DFT (r2SCAN) run on gadolinium yttrium oxide (Gd3YO6) (No. 148), aluminum substitutional on yttrium (site 2 of 2), 1 in 4 finished: total magnetic moment per cell = 84 Bohr magnetons, maximum local spin moment = 6.916 Bohr magnetons
DFT (r2SCAN) run on BaMg4Ge2Si (No. 123), neutral germanium vacancy defect, 32-atom cell, from the pure elements finished: energy of formation = 2.04 eV
AM05 run on Zr2Ti3Ni2 intermetallic (No. 12), gold substitutional on nickel, 1 in 8 finished: D(E) averaged from about 0.4 eV below to about 0.4 eV above E_F = 1.185 states/eV per atom
hybrid DFT (HSE06) run on InAl4P2As3 (Cm) finished: computed largest E_g near the Fermi energy = 2.146 eV, computed HOMO-LUMO energy gap ΔE_HL = 2.146 eV
hybrid DFT (HSE06) run on yttrium scandium indium nitride (YSc2InN) (No. 10), titanium substitutional on scandium, 1 in 12 (remark: doubtful: it includes the strain energy of another functional's geometry) finished: substitutional energy = 1.05 eV
GW (G₀W₀@r2SCAN) run on SnGeSe2Te2 (No. 1) finished: optical transition energy (median) = 4.266 eV
DFT (r2SCAN) run on ZrVO4F (No. 12) finished: CBM effective mass = 1.61 m0
hybrid DFT (HSE06) run on Na4AuCoO5 (Cmcm), neutral Na vacancy (4-fold site), 44-atom cell finished: computed largest E_g near the Fermi energy = 2.602 eV, computed HOMO-LUMO energy gap ΔE_HL = 0.259 eV, total magnetic moment per cell = 15 Bohr magnetons, maximum local spin moment = 2.948 Bohr magnetons
DFT (r2SCAN) run on In3AlSb2As2 (No. 38) finished: ρ = 5.251 g/cm³, mean nearest-neighbour distance = 2.631 Å, a-axis lattice constant = 4.400 Å, b-axis length = 8.838 Å, unit-cell edge length c = 12.44 Å, average distance between Sb and its 4 nearest neighbours = 2.761 Å
HSE06@PBE run on indium tantalum niobium oxide (In2TaNbO8) (No. 3) finished: computed band gap E_g = 5.27 eV
DFT (r2SCAN) run on MgCuIn4 intermetallic (No. 140), silver substitutional on magnesium, 1 in 4 finished: a-axis lattice constant = 6.873 Å, unit-cell edge length c = 11.14 Å, average bond length at the dopant site (10 nearest neighbors) = 2.942 Å, lattice volume change on a per-atom basis = -1.154 %
HISS run on NbCo3Ni3Al intermetallic (No. 38) finished: D(E) averaged from about 0.4 eV below to about 0.4 eV above E_F = 0.247 states/eV per atom, spin polarisation in the vicinity of the Fermi level = -3.88 %, maximum local spin moment = 1.814 Bohr magnetons
DFT (PBEsol) run on RuPt5Pd4 (P4/mmm), (110) surface, 3.9 Å film finished: workfunction = 5.52 eV
r2SCAN+D3(BJ)-ATM run on cesium rubidium zinc phosphide (CsRbZn2P2) (No. 164), (11-20) face, 10.2 Å film finished: computed band gap E_g = 1.57 eV
DFT (r2SCAN) run on ZrCu7Al5 intermetallic (No. 8), neutral antisite zirconium on the aluminum sublattice (next to 5 Al, 8 Cu and 1 Zr), 26-atom cell, from the pure elements finished: energy of formation = 0.89 eV
DFT (r2SCAN) run on Mg2Cu intermetallic (No. 70) finished: D(E) averaged from about 0.4 eV below to about 0.4 eV above E_F = 0.310 states/eV per atom
DFT (r2SCAN) run on SrMgSn intermetallic (No. 62), (001) face, 17.5 Å film finished: surface energy = 0.74 J m⁻²
DFT (PBEsol) run on YCo2BGe, (100) film, about 7 Å thick (on the ordered crystal's own axes), with Ni for the outermost Co finished: workfunction = 3.72 eV
hybrid DFT (HSE06) run on K2NaBi intermetallic (No. 194), (10-10) face, 14.8 Å film finished: workfunction = 2.60 eV
DFT (LDA) run on scandium bismuth indium oxide (ScBi2InO6) (No. 146), cadmium substitutional on bismuth (site 2 of 2), 1 in 8 (remark: doubtful: it includes the strain energy of another functional's geometry) finished: substitutional energy = 1.32 eV
optPBE-vdW run on Cu10In5B5Se18Br2 (No. 1), close pair (remark: doubtful: it includes the strain energy of another functional's geometry) finished: pair interaction energy (negative = attractive) = -0.831 eV
HSE06+D3 run on MoSTe (No. 59), isolated sheet, 1 layer finished: cleavage energy E_cl = 0.33 J m⁻²
DFT (LDA) run on ScCo4Al8 intermetallic (No. 139), neutral aluminum vacancy defect (next to 5 Al, 4 Co and 1 Sc), 26-atom cell, from the pure elements (remark: doubtful: it includes the strain energy of another functional's geometry) finished: energy of formation = 2.37 eV
DFT (LDA) run on In5P3As2 (C2/m) finished: D(E) averaged from about 0.4 eV below to about 0.4 eV above E_F = 0.482 states/eV per atom